Q: What does r²SCAN give for a sheet of In$_{2}$Sb$_{4}$Se$_{4}$Te$_{5}$?
A: The length of lattice vector a is 4.141 angstrom, the cell parameter along the b axis is 22.01 angstrom and the thickness between the outermost atoms is 7.217 angstrom.

Q: What does PBEsol give for Ca2CoNi3As4 in P-4m2?
A: The length of lattice vector a is 4.051 angstrom and the cell parameter along the c axis is 9.617 angstrom.

Task: estimate the r²SCAN result for Bi at the Ge position (site 2 of 6) in PbSi$_{5}$Ge$_{6}$ in P3m1, #156 (1/18 substitution).
Answer: length of lattice vector a 3.985 angstrom, cell parameter along the c axis 20.26 angstrom, mean dopant-site bond length (CN = 4) 2.839 angstrom and volumetric strain based on volume per atom 1.907 %

Q: What does r²SCAN give for CaScB4 in P6/mmm?
A: The length of lattice vector a is 3.189 angstrom, the cell parameter along the c axis is 7.549 angstrom, the density is 3.204 g/cc, the average nearest-neighbor distance is 2.107 angstrom and the shortest interatomic distance is 1.841 angstrom.

Q: What does r2SCAN+D3(BJ) give for As at the Te position in W$_{2}$Se$_{3}$Te in P2/m, #10 (1/4 substitution)?
A: The length of lattice vector a is 5.795 angstrom, the cell parameter along the b axis is 3.348 angstrom, the cell parameter along the c axis is 13.23 angstrom, the mean dopant-site bond length (CN = 3) is 2.538 angstrom and the volumetric strain based on volume per atom is -1.779 %.

Task: estimate the r²SCAN result for Ti at the Fe position in monoclinic FeAsO$_{4}$ (1/8 substitution) (remark: not the ground state).
Answer: length of lattice vector a 5.041 angstrom, cell parameter along the b axis 8.148 angstrom, cell parameter along the c axis 7.995 angstrom, mean dopant-site bond length (CN = 5) 1.907 angstrom and volumetric strain based on volume per atom 0.298 %

Q: What does r²SCAN give for Se substituting for P (site 2 of 2) in Sr8AuP5 in I-4 (1 in 10)?
A: The length of lattice vector a is 9.328 angstrom, the cell parameter along the c axis is 9.332 angstrom, the mean dopant-site bond length (CN = 8) is 3.285 angstrom and the volumetric strain based on volume per atom is 0.470 %.

Task: estimate the r²SCAN result for Ag at the Sn position in kesterite-type Cu$_{2}$ZnSnSe$_{4}$ (1/4 substitution).
Answer: length of lattice vector a 5.691 angstrom, cell parameter along the c axis 11.30 angstrom, mean dopant-site bond length (CN = 4) 2.569 angstrom and volumetric strain based on volume per atom -0.979 %

Q: What does r²SCAN give for Ca2Rh in Fm-3m?
A: The length of lattice vector a is 6.879 angstrom, the density is 3.735 g/cc, the average nearest-neighbor distance is 2.979 angstrom and the shortest interatomic distance is 2.979 angstrom.

Q: What does r²SCAN give for In at the Au position (site 3 of 5) in Au$_{12}$Cu$_{3}$Zn in P4/mmm, #123 (dopant: In, 8.33%)?
A: The length of lattice vector a is 4.049 angstrom, the cell parameter along the c axis is 16.06 angstrom, the mean dopant-site bond length (CN = 12) is 2.860 angstrom and the volumetric strain based on volume per atom is 1.157 %.

Task: estimate the PBEsol result for MgCd$_{2}$Sn$_{2}$Se$_{5}$ in R3m, #160.
Answer: length of lattice vector a 4.050 angstrom, cell parameter along the c axis 49.70 angstrom, density 6.218 g/cc, average nearest-neighbor distance 2.843 angstrom and shortest interatomic distance 2.772 angstrom

Task: estimate the PBEsol result for Se at the Cl position in Na$_{2}$CoF$_{2}$Cl$_{2}$ in C2/m, #12 (1/8 substitution).
Answer: length of lattice vector a 11.91 angstrom, cell parameter along the b axis 3.573 angstrom, cell parameter along the c axis 6.460 angstrom, mean dopant-site bond length (CN = 2) 2.370 angstrom and volumetric strain based on volume per atom 0.536 %

Task: estimate the r²SCAN result for Tl3In2I5 in C2/m.
Answer: length of lattice vector a 16.48 angstrom, cell parameter along the b axis 4.969 angstrom and cell parameter along the c axis 12.15 angstrom

Q: What does PBEsol give for CoPt in I4$_{1}$/amd, #141?
A: The length of lattice vector a is 3.715 angstrom, the cell parameter along the c axis is 7.514 angstrom, the density is 16.27 g/cc, the average nearest-neighbor distance is 2.627 angstrom and the shortest interatomic distance is 2.627 angstrom.
As measured, CoPt (P4/mmm) has a density of 15.5 g/cm³ (equiatomic permanent-magnet alloy).

Q: What does HSE06 give for Sb at the As position in LaAsO$_{4}$ in I4$_{1}$/a, #88 (1/10 substitution)?
A: The length of lattice vector a is 5.209 angstrom, the cell parameter along the c axis is 11.85 angstrom, the mean dopant-site bond length (CN = 4) is 1.873 angstrom and the volumetric strain based on volume per atom is 0.915 %.

Task: estimate the r²SCAN result for TiNb2Pt in P42/mmc.
Answer: length of lattice vector a 5.130 angstrom and cell parameter along the c axis 5.121 angstrom

Q: What does r²SCAN give for Si at the As position (site 3 of 6) in GaAl$_{3}$B$_{2}$As$_{6}$ in P3m1, #156 (1/24 substitution)?
A: The length of lattice vector a is 3.802 angstrom, the cell parameter along the c axis is 18.94 angstrom, the mean dopant-site bond length (CN = 4) is 2.388 angstrom and the volumetric strain based on volume per atom is -0.139 %.

Q: What does r²SCAN give for BaAg$_{4}$As$_{2}$ in P4$_{2}$/mnm, #136?
A: The length of lattice vector a is 8.314 angstrom, the cell parameter along the c axis is 4.360 angstrom, the density is 7.919 g/cc, the average nearest-neighbor distance is 2.816 angstrom and the shortest interatomic distance is 2.733 angstrom.

Task: estimate the HSE06 result for Si at the N position (site 6 of 8) in ZnN$_{6}$ in C2, #5 (1/48 substitution).
Answer: length of lattice vector a 11.14 angstrom, cell parameter along the b axis 5.823 angstrom, cell parameter along the c axis 7.422 angstrom, average distance from the dopant atom to the nearest neighboring atom 1.599 angstrom and volumetric strain based on volume per atom 2.204 %

Q: What does r²SCAN give for vanadium at the In position in B2 PdIn (1/16 substitution)?
A: The length of lattice vector a is 3.259 angstrom, the mean dopant-site bond length (CN = 8) is 2.830 angstrom and the volumetric strain based on volume per atom is -0.639 %.

Q: What does r²SCAN give for MoNiAl10 in R-3?
A: The length of lattice vector a is 4.894 angstrom and the cell parameter along the c axis is 25.96 angstrom.

Q: What does r2SCAN+D3(BJ) give for Bi at the Te position (site 1 of 2) in TiTe$_{2}$ in P6$_{3}$mc, #186 (1/16 substitution)?
A: The length of lattice vector a is 3.769 angstrom, the cell parameter along the c axis is 13.37 angstrom, the mean dopant-site bond length (CN = 3) is 2.901 angstrom and the volumetric strain based on volume per atom is -0.267 %.

Q: What does r²SCAN give for Br at the S position in WSTe in F$\bar{4}$3m, #216 (1/16 substitution) (remark: doubtful: the cells may differ in a second way, such as a distortion that only some of them made, so their differences needn't come from the stated change)?
A: The length of lattice vector a is 10.29 angstrom and the volumetric strain based on volume per atom is 0.173 %.

Task: estimate the r²SCAN result for Ca at the Rb position in RbI$_{3}$ in Pnma, #62 (1/8 substitution).
Answer: length of lattice vector a 10.99 angstrom, cell parameter along the b axis 6.754 angstrom, cell parameter along the c axis 9.734 angstrom, mean dopant-site bond length (CN = 10) 3.699 angstrom and volumetric strain based on volume per atom -1.317 %

Task: estimate the r²SCAN result for Ga$_{2}$PAs in Pm, #6.
Answer: length of lattice vector a 6.810 angstrom, cell parameter along the b axis 3.931 angstrom and cell parameter along the c axis 13.03 angstrom

Q: What does r²SCAN give for Al at the Zn position (site 2 of 3) in Mg$_{2}$Zn$_{5}$O$_{7}$ in R$\bar{3}$m, #166 (dopant: Al, 6.67%)?
A: The length of lattice vector a is 3.019 angstrom, the cell parameter along the c axis is 51.58 angstrom, the mean dopant-site bond length (CN = 6) is 1.952 angstrom and the volumetric strain based on volume per atom is 0.672 %.

Q: What does r²SCAN give for N at the O position (site 1 of 2) in CsK$_{2}$YbP$_{2}$O$_{8}$ in P$\bar{3}$m1, #164 (1/16 substitution)?
A: The length of lattice vector a is 5.607 angstrom, the cell parameter along the c axis is 7.982 angstrom, the average distance from the dopant atom to the nearest neighboring atom is 1.607 angstrom and the volumetric strain based on volume per atom is 0.836 %.

Task: estimate the r²SCAN result for Ta$_{2}$NbRu$_{4}$Co$_{5}$ in Pm, #6.
Answer: length of lattice vector a 5.283 angstrom, cell parameter along the b axis 3.728 angstrom and cell parameter along the c axis 8.352 angstrom

Q: What does PBEsol give for a (110) film of TaNbSi (~9 Å slab cut parallel to the {112} planes of the tetragonal parent structure)?
A: The length of lattice vector a is 5.025 angstrom, the cell parameter along the b axis is 8.682 angstrom, the average nearest-neighbor distance is 2.588 angstrom and the thickness between the outermost atoms is 7.045 angstrom.

Q: What does HSE06 give for N at the O position in Cs$_{3}$TeO$_{3}$F$_{3}$ in R3, #146 (1/9 substitution)?
A: The length of lattice vector a is 6.821 angstrom, the cell parameter along the c axis is 16.63 angstrom, the average distance from the dopant atom to the nearest neighboring atom is 1.943 angstrom and the volumetric strain based on volume per atom is 1.067 %.

Task: estimate the r²SCAN result for Ac$_{2}$FeN$_{3}$ in Immm, #71.
Answer: length of lattice vector a 3.858 angstrom, cell parameter along the b axis 3.910 angstrom and cell parameter along the c axis 13.07 angstrom

Q: What does r²SCAN give for CuO in P4$_{2}$/mmc, #131?
A: The length of lattice vector a is 2.895 angstrom and the cell parameter along the c axis is 5.122 angstrom.